Relaxed structures from a DFT study of interstitial Pd in GaAl3P4 (P-43m)

They can include metastable forms and reference structures, such as a clean host or a free molecule. Learned potentials proposed many of the starting structures, and made any amorphous part.

A periodic cell (Al18Ga6P24Pd, charge +2), relaxed in DD-RSH-CAM:
49
Lattice="-5.4726 -5.4726 5.4726 -5.4726 5.4726 5.4726 -5.4726 0 -10.9453" pbc="T T T"
P -6.881 -1.39 -9.496
P -6.917 1.381 -6.765
Al -8.459 -2.653 -5.498
Ga -5.499 -0.005 -5.464
Al -8.277 2.793 -5.441
P -9.733 -4.092 -4.066
P -6.858 -1.465 -4.087
P -9.591 1.394 -4.039
Al -2.716 0.053 -2.765
Al -11.078 -2.733 -2.703
Al -8.205 -0.005 -2.732
Al -10.981 2.728 -2.658
P -9.555 -1.434 -1.447
P -6.803 1.38 -1.43
P -4.013 -1.295 -1.324
P -9.618 4.041 -1.279
P -12.391 1.388 -1.225
Al -8.197 -2.747 -0.057
Ga -10.729 -0.048 -0.036
Ga -5.461 0.033 -0.001
Ga -0.099 -0.021 0.02
Al -8.104 2.745 -0.016
P -9.582 -4.083 1.333
P -6.834 -1.388 1.313
P -6.82 4.153 1.348
P -12.338 -1.264 1.39
Pd -12.354 1.385 1.383
P -9.422 1.384 1.368
P -4.11 1.397 1.382
Al -10.904 -2.684 2.724
Al -5.515 -2.738 2.72
Al -8.126 -0.02 2.741
Al -5.486 2.755 2.73
Al -13.892 -0.048 2.802
Al -2.771 0.032 2.758
Al -10.726 2.806 2.779
P -12.275 1.377 3.976
P -6.867 -4.075 4.113
P -9.523 -1.362 4.077
P -4.219 -1.29 4.069
P -6.847 1.404 4.112
P -4.173 4.112 4.14
Ga -10.877 -0.022 5.439
Al -8.216 -2.719 5.496
Ga -5.522 0.055 5.523
Al -8.197 2.737 5.51
P -6.897 -1.321 6.888
P -9.58 1.39 6.861
Al -8.281 -0.012 8.277

A periodic cell (Al18Ga6P24Pd, charge +1, atomic moments summing to 0.7 μB), relaxed in r2SCAN:
49
Lattice="-5.4726 -5.4726 5.4726 -5.4726 5.4726 5.4726 -5.4726 0 -10.9453" pbc="T T T"
P -6.848 -1.363 -9.547
P -6.851 1.385 -6.852
P -9.589 4.093 -6.828
Al -8.308 -2.589 -5.515
Ga -5.476 0.064 -5.466
Al -8.238 2.707 -5.472
P -9.58 -4.097 -4.106
P -6.845 -1.279 -4.096
P -9.619 1.389 -4.081
Al -10.962 -2.731 -2.743
Al -5.389 -2.596 -2.677
Al -2.704 0.032 -2.733
Al -8.213 0.065 -2.73
Al -10.969 2.746 -2.696
Al -5.461 2.705 -2.713
P -9.539 -1.389 -1.416
P -4.056 -1.293 -1.313
P -12.354 1.384 -1.311
P -6.851 1.388 -1.335
P -9.625 4.088 -1.307
Al -8.2 -2.735 -0.016
Ga -10.887 -0.13 -0.028
Ga -5.488 0.029 0.028
Al -8.216 2.747 0.023
P -9.549 -4.088 1.373
P -12.328 -1.455 1.388
P -6.853 -1.363 1.36
Pd -12.337 1.418 1.388
P -9.581 1.38 1.396
P -4.115 1.394 1.379
P -6.844 4.12 1.366
Al -5.494 -2.73 2.726
Al -2.743 0.031 2.727
Al -5.487 2.749 2.741
Al -13.752 -0.111 2.783
Al -8.218 -0.009 2.751
P -6.83 -4.081 4.126
P -9.573 -1.381 4.101
P -4.175 -1.294 4.066
P -12.297 1.375 4.06
P -6.867 1.386 4.102
Al -8.215 -2.726 5.488
Ga -10.923 -0.018 5.457
Ga -5.519 0.034 5.493
Al -8.201 2.747 5.494
Ga -5.479 5.456 5.472
P -9.585 1.377 6.842
P -6.861 -1.35 6.862
Al -8.244 -0.002 8.239
